Within PBEsol, anatase TiO2 with 2 Al for Ti and 1 O vacancy in 8 formula units (lowest arrangement found, (101) film at +2% biaxial strain, space group P-1, the ideal anatase cell's axes, single domain at 0 K and fixed strain) (remark: the same calculation in r2SCAN+rVV10 missed its lab check; for one orientation of the dopants) is found to have an average static dielectric constant of 19.5, a static dielectric constant ε_s normal to the film plane of 15.3, a static dielectric constant ε_0 in the a direction of 16.1, a static dielectric constant along b of 23.8 and a static ε_r along c of 18.7.

monoclinic Hf0.5Zr0.5O2, space group P21/c, with La on 6.25% and P on 6.25% of cation sites (stress-free, one quasi-random Hf14Zr14La2P2O64 cell) was studied in LDA, where its ε_r^S (static, mean) equals 18.8, its smallest principal component of the clamped static dielectric tensor equals 16.2, its second-largest principal static permittivity at constant strain equals 18.2 and its largest principal static dielectric constant at fixed strain equals 22.0.

oxygen-deficient tetragonal ZrO2 (P42/nmc), 1.56% of O sites vacant with no charge compensation (clamped to the polar phase's (111) plane at +2% biaxial strain, in its own lowest orientation, Zr32O63 cell) was studied in PBEsol (remark: the same calculation in r2SCAN+rVV10 missed its lab check; functionals disagree widely), where its ε_r^S (static, mean) equals 76.0, its static permittivity normal to the film at fixed strain, with its fourfold axis at about 55° to the film's normal equals 33.3, its smallest principal component of the clamped static dielectric tensor equals 19.0, its second-largest principal static permittivity at constant strain equals 44.1 and its largest principal static dielectric constant at fixed strain equals 165.1.

Within PBEsol, tetragonal (P42/nmc) HfO2 co-doped with 3.12 at.% Lu and 3.12 at.% Nb (cation basis) (stress-free, one quasi-random Hf30LuNbO64 cell) (remark: the same calculation in r2SCAN+rVV10 missed its lab check) is found to have an ε_r^S (static, mean) of 79.9, a smallest principal component of the clamped static dielectric tensor of 18.8, a second-largest principal static permittivity at constant strain of 105.4 and a largest principal static dielectric constant at fixed strain of 115.5.

Within r2SCAN+rVV10 with PBEsol's Born charges and ε∞, a (001)-oriented SrTiO3/LaAlO3 perovskite superlattice (3 and 1 cation planes in turn, stress-free, space group P4bm, pseudocubic axes a ≤ b, single domain at 0 K and fixed strain) (remark: this method missed its lab check; omits the quantum motion that keeps real SrTiO3 non-polar) is found to have an average static dielectric constant of 101, a static dielectric constant perpendicular to the layers of 38.9, a static dielectric constant ε_0 in the a direction of 133, a static dielectric constant along b of 133 and a static ε_r along c of 38.9.

Ba-alloyed SrTiO3 perovskite with 1 Ba on the Sr sublattice per 8 formula units (stress-free, space group P1, pseudocubic axes a ≤ b ≤ c, single domain at 0 K and fixed strain) was studied in LDA (remark: the same calculation in r2SCAN+rVV10 missed its lab check; a very soft mode makes the permittivity uncertain along one axis; functionals disagree over twofold along one direction; functionals disagree on how polar it is; the cell is polar, so this may be a frozen ferroelectric's response; omits the quantum motion that keeps real SrTiO3 non-polar), where its average static dielectric constant equals 1240, its static dielectric constant ε_0 in the a direction equals 1310, its static dielectric constant along b equals 1140 and its static ε_r along c equals 1260.

Within LDA, perovskite BaTiO3 with 1 Al for Ti and 1 F for O in 8 formula units (lowest arrangement found, stress-free, space group Cm, pseudocubic axes a ≤ b ≤ c, single domain at 0 K and fixed strain) (remark: the same calculation in r2SCAN+rVV10 missed its lab check; a very soft mode makes the permittivity uncertain along one axis; functionals disagree over twofold along one direction; the cell is polar, so this may be a frozen ferroelectric's response) is found to have an average static dielectric constant of 720, a static dielectric constant ε_0 in the a direction of 1060, a static dielectric constant along b of 1060 and a static ε_r along c of 38.7.

Within PBEsol, monoclinic ZrO2, space group P21/c, with Ca on 3.12% and Ta on 6.25% of cation sites (stress-free, one quasi-random Zr29Ta2CaO64 cell) is found to have an ε_r^S (static, mean) of 21.0, a smallest principal component of the clamped static dielectric tensor of 17.0, a second-largest principal static permittivity at constant strain of 22.0 and a largest principal static dielectric constant at fixed strain of 24.1.

Within HSE06, the tetragonal (P42/nmc) phase of HfO2 doped with Yb on 12.5% of cation sites, with 3.12% of the O sites vacant for charge compensation (stress-free, one quasi-random Hf28Yb4O62 cell) (remark: the same calculation in r2SCAN+rVV10 missed its lab check; the tetragonal cell is distorted, and is tetragonal only on average; the cell is held, and may deform if free; nearer to cubic than to tetragonal) is found to have an ε_r^S (static, mean) of 26.2, a smallest principal component of the clamped static dielectric tensor of 23.8, a second-largest principal static permittivity at constant strain of 26.2 and a largest principal static dielectric constant at fixed strain of 28.6.

Within r2SCAN+rVV10 with PBEsol's Born charges and ε∞, a (111)-oriented SrTiO3/BaTiO3 perovskite superlattice (3 and 1 cation planes in turn, stress-free, space group Cm, pseudocubic axes a ≤ b ≤ c, single domain at 0 K and fixed strain) (remark: this method missed its lab check; functionals disagree over twofold along one direction; the cell is polar, so this may be a frozen ferroelectric's response; omits the quantum motion that keeps real SrTiO3 non-polar) is found to have an average static dielectric constant of 205, a static dielectric constant perpendicular to the layers of 220, a static dielectric constant ε_0 in the a direction of 253, a static dielectric constant along b of 196 and a static ε_r along c of 166.

Within r2SCAN+rVV10, the tetragonal (P42/nmc) phase of HfO2 doped with In on 6.25% of cation sites, with 1.56% of the O sites vacant for charge compensation (clamped to the polar phase's (111) plane at -2% biaxial strain, in its own lowest orientation, one quasi-random Hf30In2O63 cell) (remark: this method missed its lab check; the tetragonal cell is distorted, and is tetragonal only on average) is found to have an ε_r^S (static, mean) of 21.5, a static permittivity normal to the film at fixed strain, with its fourfold axis at about 55° to the film's normal of 17.6, a smallest principal component of the clamped static dielectric tensor of 16.0, a second-largest principal static permittivity at constant strain of 19.6 and a largest principal static dielectric constant at fixed strain of 29.1.

Pca2₁ HfO2 ((111) film at +2% biaxial strain) was studied in PBEsol (remark: not checked against measurements), where its ε_r^S (static, mean) equals 24.7, its out-of-plane static dielectric constant at fixed strain equals 22.9, its mean optical dielectric constant equals 5.13, its long-axis (a) static dielectric constant, strain-clamped equals 21.2, its static relative permittivity ε_r along the b axis at constant strain equals 27.6 and its static dielectric constant along the polar c axis at fixed strain equals 25.2.

perovskite SrTiO3 with 1 Sc for Ti and 1 F for O in 4 formula units (lowest arrangement found, stress-free, space group P1, pseudocubic axes a ≤ b ≤ c, single domain at 0 K and fixed strain) was studied in r2SCAN+rVV10 with PBEsol's Born charges and ε∞ (remark: this method missed its lab check; functionals disagree on how polar it is; the cell is polar, so this may be a frozen ferroelectric's response; omits the quantum motion that keeps real SrTiO3 non-polar), where its average static dielectric constant equals 103, its static dielectric constant ε_0 in the a direction equals 132, its static dielectric constant along b equals 93.1 and its static ε_r along c equals 85.3.

Within r2SCAN, Lu-substituted m-phase Hf0.5Zr0.5O2 (P21/c) with a Lu cation fraction of 12.5% and a compensating O-vacancy fraction of 3.12% (stress-free, one quasi-random Hf14Zr14Lu4O62 cell) is found to have an ε_r^S (static, mean) of 17.9, a smallest principal component of the clamped static dielectric tensor of 15.3, a second-largest principal static permittivity at constant strain of 18.4 and a largest principal static dielectric constant at fixed strain of 19.9.

Mg-doped polar orthorhombic ZrO2 (Pca2₁) with Mg on 6.25% of cation sites and charge-compensating vacancies on 3.12% of O sites ((001) film at 0% biaxial strain, one quasi-random Zr30Mg2O62 cell) was studied in r2SCAN+rVV10 (remark: not checked against measurements; the polar phase is strongly distorted; linear only in small fields), where its ε_r^S (static, mean) equals 34.1, its out-of-plane static dielectric constant at fixed strain equals 51.5, its long-axis (a) static dielectric constant, strain-clamped equals 22.2, its static relative permittivity ε_r along the b axis at constant strain equals 28.6 and its static dielectric constant along the polar c axis at fixed strain equals 51.5.

Y-substituted m-phase Hf0.5Zr0.5O2 (P21/c) with an Y cation fraction of 12.5% and a compensating O-vacancy fraction of 3.12% (clamped to the polar phase's (001) plane at -2% biaxial strain, in its own lowest orientation, one quasi-random Hf14Zr14Y4O62 cell) was studied in r2SCAN (remark: not checked against measurements), where its ε_r^S (static, mean) equals 17.7, its clamped static out-of-plane κ for the long axis along the film normal and the 2-fold axis in the film plane equals 15.8, its mean optical dielectric constant equals 4.58, its smallest principal component of the clamped static dielectric tensor equals 15.5, its second-largest principal static permittivity at constant strain equals 18.3 and its largest principal static dielectric constant at fixed strain equals 19.3.

La-substituted m-phase Hf0.5Zr0.5O2 (P21/c) with a La cation fraction of 6.25% and a compensating O-vacancy fraction of 1.56% (clamped to the polar phase's (111) plane at 0% biaxial strain, in its own lowest orientation, one quasi-random Hf15Zr15La2O63 cell) was studied in r2SCAN (remark: not checked against measurements), where its ε_r^S (static, mean) equals 21.1, its static κ normal to the film at fixed strain, with the long axis about 55° and the 2-fold axis about 55° off the film normal and the normal in the obtuse angle equals 22.9, its mean optical dielectric constant equals 4.87, its smallest principal component of the clamped static dielectric tensor equals 18.7, its second-largest principal static permittivity at constant strain equals 21.1 and its largest principal static dielectric constant at fixed strain equals 23.5.

Within r2SCAN+rVV10, Si:HfO2, monoclinic P21/c, with Si on 3.12% of cation sites and uncompensated V_O on 1.56% of O sites (stress-free, one quasi-random Hf31SiO63 cell) (remark: not checked against measurements) is found to have an ε_r^S (static, mean) of 17.4, a mean optical dielectric constant of 4.67, a smallest principal component of the clamped static dielectric tensor of 14.2, a second-largest principal static permittivity at constant strain of 17.7 and a largest principal static dielectric constant at fixed strain of 20.3.

Within HSE06, tetragonal (P42/nmc) ZrO2 with Al on 12.5% of the cation sites, Ge on 6.25% of the cation sites and compensating vacancies on 3.12% of the O sites (stress-free, one quasi-random Zr26Al4Ge2O62 cell) (remark: the same calculation in r2SCAN+rVV10 missed its lab check; the tetragonal cell is distorted, and is tetragonal only on average) is found to have an ε_r^S (static, mean) of 24.2, a smallest principal component of the clamped static dielectric tensor of 19.4, a second-largest principal static permittivity at constant strain of 24.2 and a largest principal static dielectric constant at fixed strain of 29.0.

Pca21-phase ZrO2 in which Si fills adjacent cation planes normal to b in turn, on 6.25% of the cation sites (stress-free, Zr30Si2O64 cell) was studied in HSE06, where its ε_r^S (static, mean) equals 28.3, its long-axis (a) static dielectric constant, strain-clamped equals 20.6, its static relative permittivity ε_r along the b axis at constant strain equals 29.3 and its static dielectric constant along the polar c axis at fixed strain equals 35.1.

m-Hf0.5Zr0.5O2 (P21/c) (clamped to the polar phase's (011) plane at -3% biaxial strain, in its own lowest orientation, one quasi-random Hf16Zr16O64 cell) was studied in PBEsol (remark: not checked against measurements), where its ε_r^S (static, mean) equals 20.5, its static permittivity normal to the film (at fixed strain, with its long axis at about 45° to the film's normal, its twofold axis in the film's plane and the normal within its acute angle) equals 18.9, its mean optical dielectric constant equals 5.11, its smallest principal component of the clamped static dielectric tensor equals 16.5, its second-largest principal static permittivity at constant strain equals 20.3 and its largest principal static dielectric constant at fixed strain equals 24.5.

Co-doped polar orthorhombic Hf0.5Zr0.5O2 (Pca2₁) with Co on 3.12% of cation sites and charge-compensating vacancies on 1.56% of O sites (stress-free, one quasi-random Zr16Hf15CoO63 cell) was studied in r2SCAN+rVV10, where its ε_r^S (static, mean) equals 22.9, its long-axis (a) static dielectric constant, strain-clamped equals 20.0, its static relative permittivity ε_r along the b axis at constant strain equals 24.2 and its static dielectric constant along the polar c axis at fixed strain equals 24.6.

Within LDA, Ba-doped polar orthorhombic Hf0.5Zr0.5O2 (Pca2₁) with Ba on 3.12% of cation sites and charge-compensating vacancies on 1.56% of O sites ((111) film at +1% biaxial strain, one quasi-random Zr16Hf15BaO63 cell) (remark: not checked against measurements) is found to have an ε_r^S (static, mean) of 24.0, an out-of-plane static dielectric constant at fixed strain of 23.3, a mean optical dielectric constant of 5.30, a long-axis (a) static dielectric constant, strain-clamped of 21.2, a static relative permittivity ε_r along the b axis at constant strain of 25.6 and a static dielectric constant along the polar c axis at fixed strain of 25.1.

Within LDA, tetragonal (P42/nmc) HfO2 co-doped with 12.5 at.% Y and 12.5 at.% Nb (cation basis) (stress-free, one quasi-random Hf24Y4Nb4O64 cell) (remark: the same calculation in r2SCAN+rVV10 missed its lab check) is found to have an ε_r^S (static, mean) of 35.4, a smallest principal component of the clamped static dielectric tensor of 24.1, a second-largest principal static permittivity at constant strain of 38.3 and a largest principal static dielectric constant at fixed strain of 43.8.